DFT results

At the GGA-PBEsol level, GaSb11 (Cm) shows a Sb-site bond length averaged over the 8 nearest neighbours of 3.358 Å.